Simulation summary

DFT (r2SCAN) gives SrTiSi₃O₉ (space group #188) (at a temperature of 600 K) a κL along a of 1.7 W/m-K, a lattice contribution to the b-axis thermal conductivity of 1.7 W/m-K and a phonon thermal conductivity parallel to c of 2.5 W/m-K.
r2SCAN+rVV10 gives PtCr2O8 (space group C2/m) (at 300 K) a lattice component of thermal conductivity (κl) of 3.7 W/m-K, a lattice contribution to thermal conductivity in the isotopically pure limit of 3.7 W/m-K, a lattice thermal conductivity including grain-boundary scattering (100 nm grains) of 2.9 W/m-K, a lattice heat diffusivity of 1.6 mm²/s, an isochoric heat capacity per unit volume of 2.31 MJ/(m³ K) and a specific-heat-weighted anharmonic phonon linewidth in percent of frequency of 2.8.
DFT (r2SCAN) predicts that Li₄P₂S₆ (space group #164) (at a temperature of 300 K) has a lattice component of thermal conductivity (κl) of 1.6 W/m-K, a lattice contribution to thermal conductivity in the isotopically pure limit of 1.6 W/m-K, a lattice thermal conductivity including grain-boundary scattering (100 nm grains) of 1.4 W/m-K, a lattice heat diffusivity of 0.81 mm²/s, an isochoric heat capacity per unit volume of 2.00 MJ/(m³ K) and a specific-heat-weighted anharmonic phonon linewidth in percent of frequency of 5.2.
DFT (r2SCAN) predicts that ThB₄O₈ (space group #15) (at a temperature of 600 K) has a κL along a of 5.2 W/m-K, a lattice contribution to the b-axis thermal conductivity of 6.3 W/m-K and a phonon thermal conductivity parallel to c of 6.8 W/m-K.